Calculated properties

Formula & Case & Method & Remark & Result \\
\hline
amorphous InGaO_x (In/Ga = 1/1) & O atom (of a hydroxyl; neighbours Ga at 2.03 Å (which has 5 O), Ga at 2.10 Å (5 O), In at 2.31 Å (6 O); H at 0.971 Å; 0.97 Å from the defect) at interstitial H (charge +1; as a hydroxyl; nearest metals Ga at 2.5 Å, In at 2.6 Å, Ga at 2.6 Å, Ga at 2.7 Å and In at 2.8 Å) & r²SCAN ΔSCF & a learned potential made the glass; includes a lasting rearrangement of the glass; without the cell's charged background, about 0.2 eV higher per unit of positive charge & core-level O 1s binding-energy shift (relative to its element's mean in the defect-free film) 1.48 eV \\
amorphous 2:3:1 indium-gallium-zinc oxide & O atom (neighbours Ga at 1.83 Å (which has 4 O), Ga at 1.86 Å (4 O), Ga at 1.92 Å (5 O)), pristine, quenched model 8 & LAK ΔSCF on r²SCAN geometries & not checked against measurements; a learned potential made the glass & core-level O 1s binding-energy shift (relative to its element's mean in the defect-free film) 0.43 eV \\
periclase (magnesium oxide) & B–Sc complex (B_{Mg}–Sc_{Mg}), charge +2, atom: O with 1 B at 1.41 Å and 4 Mg at 2.18 to 2.25 Å, 1.4 Å from the defect & PBEsol ΔSCF on r²SCAN geometries & such values missed their lab check & core-level O 1s binding-energy shift (relative to the perfect crystal) 2.55 eV \\
monoclinic zirconia & La–Ti complex (La_{Zr}–Ti_{Zr}), charge -1, atom: O with 3 Zr at 2.04 to 2.13 Å, 2.8 Å from the defect & PBEsol ΔSCF on r²SCAN geometries & such values missed their lab check & core-level O 1s binding-energy shift (relative to the same site in the perfect crystal) -0.79 eV; core-level O 1s binding-energy shift (relative to the mean over O's sites in the perfect crystal) -0.57 eV \\
amorphous InGaO_x (In/Ga = 1/5) & O atom (neighbours Ga at 1.85 Å (which has 4 O), Ga at 1.88 Å (4 O), Ga at 1.97 Å (4 O); 2.48 Å from the defect) at an O vacancy (charge +2; the missing O was bonded to 4 Ga; nearest metals Ga at 2.1 Å, Ga at 2.3 Å, Ga at 2.4 Å, Ga at 2.7 Å and Ga at 3.1 Å) & r²SCAN ΔSCF & not checked against measurements; a learned potential made the glass; includes a lasting rearrangement of the glass; without the cell's charged background, about 0.2 eV higher per unit of positive charge & core-level O 1s binding-energy shift (relative to its element's mean in the defect-free film) 0.80 eV \\
monoclinic HfO₂(001) film on an amorphous SiO₂ substrate & O atom (bonded to 1 Si at 1.57 Å and 1 Hf at 1.96 Å with an angle of 158°; 4.3 Å from the defect's centre; 0.8 Å into the amorphous SiO2 from the interface) at interstitial H (charge -1; 0.5 Å into the amorphous SiO2 from the interface) in a stack & r²SCAN ΔSCF on HSE06 geometries & atoms' shifts narrowly missed their lab check; one small model of the interface & core-level O 1s binding-energy shift (relative to the same atom without the defect) -0.25 eV \\
(0001)-oriented β-Si₃N₄ with surface concentrations of 6.0 × 10¹⁴ NH₂/cm² and 6.0 × 10¹⁴ NH/cm² & O atom (in C6H14O3V; bonded to V) of the adsorbed product of the step N-H* + VO(OiPr)3 → N-VO(OiPr)2* + iPrOH, coverage 0.67 × 10¹⁴ cm⁻² & HSE06 ΔSCF on r²SCAN+rVV10 geometries & not checked against measurements; the product may have lower forms; less sure, as electrons probably drifted into a level that the hole pulls down & core-level O 1s binding-energy shift (relative to O bonded to V in gaseous VO(OiPr)3) -1.58 eV \\
amorphous 2:1:2 indium-gallium-zinc oxide & O atom (neighbours Ga at 2.04 Å (which has 5 O), In at 2.21 Å (6 O), In at 2.27 Å (6 O), In at 2.29 Å (6 O)), pristine, quenched model 7 & HSE06 ΔSCF on r²SCAN geometries & not checked against measurements; a learned potential made the glass & core-level O 1s binding-energy shift (relative to its element's mean in the defect-free film) -0.58 eV \\